Calculated properties

We ran r2SCAN+rVV10 on polar o-Hf$_{0.5}$Zr$_{0.5}$O$_2$ co-doped with cation-site La (6.25%) and anion-site H (3.12%) (fully relaxed, one Hf$_{15}$Zr$_{15}$La$_2$O$_{62}$H$_2$ SQS, uniform switching through the tetragonal P4_2/nmc structure) (remark: not checked against measurements) and found that its activation barrier for ferroelectric switching is 65.7 meV per formula unit, its total energy change on polarization reversal with the dopant configuration frozen is 39.3 meV per formula unit and its ferroelectric polarization P$_s$ along c, half of the total reversal 2P_s is 48.2 μC cm⁻². When ferroelectric orthorhombic (Pca2_1) Hf$_{0.75}$Zr$_{0.25}$O$_2$ with 6.25% uncompensated oxygen vacancies (per O site) (fully relaxed, one Hf$_{24}$Zr$_8$O$_{60}$ SQS, uniform shift-across (SA) switching path through Pbcm, O passing through the cation planes) is calculated with GGA-PBEsol (remark: not checked against measurements), the activation barrier for ferroelectric switching is 118.5 meV per formula unit, the total energy change on polarization reversal with the dopant configuration frozen is 7.1 meV per formula unit and the ferroelectric polarization P$_s$ along c, half of the total reversal 2P_s is 64.3 μC cm⁻². When polar orthorhombic HfO$_2$ (space group 29) with cation-site Y at 6.25% and compensating O vacancies on 1.56% of the O sublattice ((111) thin film, in-plane biaxial strain -3%, one Hf$_{30}$Y$_2$O$_{63}$ quasirandom supercell, homogeneous ferroelectric switching along the Pbcm path in which O²⁻ penetrates the cation planes) is calculated with r²SCAN (remark: not checked against measurements), the activation barrier for ferroelectric switching is 155.0 meV per formula unit, the total energy change on polarization reversal with the dopant configuration frozen is 11.5 meV per formula unit and the ferroelectric polarization P$_s$ along c, half of the total reversal 2P_s is 67.9 μC cm⁻². When wurtzite AlN with C on 2.08% of the anion sites and O on 2.08% of the anion sites (stress-free, Al48CN46O cell, uniform polarization reversal through the layered hexagonal structure) is calculated with GGA-PBEsol (remark: not checked against measurements), the activation barrier for ferroelectric switching is 182.4 meV per formula unit, the total energy change on polarization reversal with the dopant configuration frozen is 0.0 meV per formula unit and the ferroelectric polarization P$_s$ along c, half of the total reversal 2P_s is 128.6 μC cm⁻². We ran DFT-LDA on AlN (wurtzite), Mg content 8.33% and Hf content 8.33% of cation sites ((0001) film, ε$_{xx}$ = ε$_{yy}$ = -2%, single SQS cell (Al$_{40}$Mg$_4$Hf$_4$N$_{48}$), lowest unconstrained switching pathway found, 48 f.u. switched) (remark: not checked against measurements) and found that its activation barrier for ferroelectric switching is 95.8 meV per formula unit. When polar orthorhombic HfO$_2$ (space group 29) with cation-site Sc at 6.25% and compensating O vacancies on 1.56% of the O sublattice ((001) film, ε$_{xx}$ = ε$_{yy}$ = 0%, single SQS cell (Hf$_{30}$Sc$_2$O$_{63}$), lowest unconstrained switching pathway found, 32 f.u. switched) is calculated with GGA-PBEsol (remark: not checked against measurements; the path passes a structure below both polar states), the activation barrier for ferroelectric switching is 30.2 meV per formula unit. We ran HSE06 on r2SCAN+rVV10 geometries on AlN (wurtzite), B content 16.7% and Lu content 16.7% of cation sites (zero stress, single Al$_{32}$B$_8$Lu$_8$N$_{48}$ SQS, homogeneous polarization switching via the nonpolar h-BN-like phase) (remark: not checked against measurements) and found that its activation barrier for ferroelectric switching is 256.0 meV per formula unit. We ran r²SCAN on polar orthorhombic (Pca21) Hf0.5Zr0.5O2 with Ga on 12.5% of the cation sites and compensating vacancies on 3.12% of the O sites ((001) film at 0% biaxial strain, one quasi-random Hf14Zr14Ga4O62 cell, uniform polarization reversal with oxygen crossing the cation planes, through Pbcm) (remark: not checked against measurements; includes an atom's hop to another site) and found that its activation barrier for ferroelectric switching is 161.1 meV per formula unit, its total energy change on polarization reversal with the dopant configuration frozen is 17.2 meV per formula unit and its ferroelectric polarization P$_s$ along c, half of the total reversal 2P_s is 77.5 μC cm⁻². We ran HSE06 on r2SCAN+rVV10 geometries on Mg,W-codoped polar orthorhombic Hf$_{0.5}$Zr$_{0.5}$O$_2$ (Pca2₁) with 6.25% Mg and 6.25% W on the cation sites (mechanically free, single SQS configuration Hf$_{14}$Zr$_{14}$Mg$_2$W$_2$O$_{64}$, uniform polarization flip, spacer layers turn polar and polar layers turn into spacers) (remark: not checked against measurements; may be too low, as this method's own top may lie elsewhere; another path to the same state is lower) and found that its activation barrier for ferroelectric switching is 28.4 meV per formula unit. We ran DFT-LDA on AlN (wurtzite), Be content 12.5% and Ti content 12.5% of cation sites (stress-free, single Al$_{36}$Be$_6$Ti$_6$N$_{48}$ special quasirandom structure, lowest-barrier path found without constraints for polarization reversal in 48 formula units) (remark: not checked against measurements) and found that its activation barrier for ferroelectric switching is 69.0 meV per formula unit. We ran GGA-PBEsol on Mg,Mo-codoped polar orthorhombic HfO$_2$ (Pca2₁) with 3.12% Mg and 3.12% Mo on the cation sites (fully relaxed, one Hf$_{30}$MgMoO$_{64}$ SQS, uniform shift-across (SA) switching path through Pbcm, O passing through the cation planes) (remark: not checked against measurements) and found that its activation barrier for ferroelectric switching is 161.1 meV per formula unit, its total energy change on polarization reversal with the dopant configuration frozen is -0.7 meV per formula unit and its ferroelectric polarization P$_s$ along c, half of the total reversal 2P_s is 68.8 μC cm⁻². When AlN (wurtzite), O content 6.25% of anion sites, compensating cation vacancies 2.08% of cation sites ((0001) film at +1% biaxial strain, Al47N45O3 cell, lowest unconstrained path found for polarization reversal in 48 formula units) is calculated with r2SCAN+rVV10 (remark: not checked against measurements), the activation barrier for ferroelectric switching is 79.9 meV per formula unit. We ran r²SCAN on polar o-HfO$_2$ co-doped with cation-site Gd (12.5%) and anion-site F (6.25%) (mechanically free, single SQS configuration Hf$_{28}$Gd$_4$O$_{60}$F$_4$, uniform polarization flip, spacer layers turn polar and polar layers turn into spacers) (remark: not checked against measurements; another path to the same state is lower) and found that its activation barrier for ferroelectric switching is 89.6 meV per formula unit. We ran GGA-PBEsol on Pca2₁ HfO$_2$ with 12.5% Ce on the cation sites ((001) thin film, in-plane biaxial strain 0%, one Hf$_{28}$Ce$_4$O$_{64}$ quasirandom supercell, homogeneous ferroelectric switching along the Pbcm path in which O²⁻ penetrates the cation planes) (remark: not checked against measurements) and found that its activation barrier for ferroelectric switching is 166.1 meV per formula unit, its total energy change on polarization reversal with the dopant configuration frozen is -0.3 meV per formula unit and its ferroelectric polarization P$_s$ along c, half of the total reversal 2P_s is 71.6 μC cm⁻². We ran GGA-PBEsol on Mg-doped wurtzite GaN with 18.8% cation substitution and compensating N vacancies on 6.25% of N sites (zero stress, single Ga$_{39}$Mg$_9$N$_{45}$ SQS, homogeneous polarization switching via the nonpolar h-BN-like phase) (remark: not checked against measurements; a structure has almost no gap, so the k-mesh may be too coarse) and found that its activation barrier for ferroelectric switching is 302.1 meV per formula unit and its total energy change on polarization reversal with the dopant configuration frozen is 4.5 meV per formula unit. When polar orthorhombic (Pca21) Hf0.25Zr0.75O2 with Si on 6.25% of the cation sites (stress-free, one quasi-random Zr23Hf7Si2O64 cell, uniform polarization reversal with oxygen crossing the cation planes, through Pbcm) is calculated with GGA-PBEsol (remark: not checked against measurements; a more distorted form of the stress-free polar phase is lower), the activation barrier for ferroelectric switching is 170.2 meV per formula unit, the total energy change on polarization reversal with the dopant configuration frozen is -0.6 meV per formula unit and the ferroelectric polarization P$_s$ along c, half of the total reversal 2P_s is 80.8 μC cm⁻². We ran GGA-PBEsol on GaN (wurtzite), Ca content 8.33% and Ti content 8.33% of cation sites ((0001) thin film, in-plane biaxial strain +2%, one Ga$_{40}$Ca$_4$Ti$_4$N$_{48}$ quasirandom supercell, homogeneous ferroelectric switching along the path through the planar h-BN-like configuration) (remark: not checked against measurements) and found that its activation barrier for ferroelectric switching is 334.8 meV per formula unit, its total energy change on polarization reversal with the dopant configuration frozen is 8.5 meV per formula unit and its ferroelectric polarization P$_s$ along c, half of the total reversal 2P_s is 119.6 μC cm⁻². We ran HSE06 on r2SCAN+rVV10 geometries on polar orthorhombic HfO$_2$ (space group 29) with cation-site Y at 12.5% and compensating O vacancies on 3.12% of the O sublattice ((111) thin film, in-plane biaxial strain -2%, one Hf$_{28}$Y$_4$O$_{62}$ quasirandom supercell, homogeneous ferroelectric switching along the Pbcm path in which O²⁻ penetrates the cation planes) (remark: not checked against measurements) and found that its activation barrier for ferroelectric switching is 199.9 meV per formula unit. We ran HSE06 on r2SCAN+rVV10 geometries on orthorhombic Pca2_1 ZrO$_2$:Sr (3.12% of cation sites) with compensating vacancies on 1.56% and additional uncompensated vacancies on 3.12% of the O sites (fully relaxed, one Zr$_{31}$SrO$_{61}$ SQS, uniform switching through the tetragonal P4_2/nmc structure) (remark: not checked against measurements) and found that its activation barrier for ferroelectric switching is 37.1 meV per formula unit. When Pca2₁ ZrO$_2$ with 12.5% Ti on the cation sites ((111)-oriented film at 0% epitaxial strain, biaxial, one Zr$_{28}$Ti$_4$O$_{64}$ special quasirandom structure, uniform switching in which polar layers become spacers and vice versa) is calculated with HSE06 on r2SCAN+rVV10 geometries (remark: not checked against measurements), the activation barrier for ferroelectric switching is 26.1 meV per formula unit. When polar orthorhombic (Pca21) Hf0.5Zr0.5O2 with Lu on 6.25% of the cation sites and compensating vacancies on 1.56% of the O sites ((111) film at -2% biaxial strain, one quasi-random Hf15Zr15Lu2O63 cell, lowest unconstrained path found for polarization reversal in 32 formula units) is calculated with r²SCAN (remark: not checked against measurements), the activation barrier for ferroelectric switching is 33.9 meV per formula unit. When polar orthorhombic (Pca21) Hf0.5Zr0.5O2 with Sn on 6.25% of the cation sites ((111) film at 0% biaxial strain, one quasi-random Hf15Zr15Sn2O64 cell, lowest unconstrained path found for polarization reversal in 32 formula units) is calculated with r²SCAN (remark: not checked against measurements), the activation barrier for ferroelectric switching is 54.4 meV per formula unit. When o-ZrO$_2$ (Pca2_1) anion-codoped with N (1.56% of the anion sites) and F (1.56% of the anion sites) (unstressed, Zr$_{32}$O$_{62}$NF simulation cell, polarization switching of 32 f.u. along the lowest unconstrained path identified) is calculated with DFT-LDA (remark: not checked against measurements; its saddle is one of uniform reversal), the activation barrier for ferroelectric switching is 36.1 meV per formula unit. When Y,V-codoped polar orthorhombic ZrO$_2$ (Pca2₁) with 9.38% Y and 9.38% V on the cation sites (stress-free, single Zr$_{26}$Y$_3$V$_3$O$_{64}$ special quasirandom structure, lowest-barrier path found without constraints for polarization reversal in 32 formula units) is calculated with DFT-LDA (remark: not checked against measurements; the polar phase is strongly distorted; the path passes a structure below both polar states), the activation barrier for ferroelectric switching is 13.6 meV per formula unit.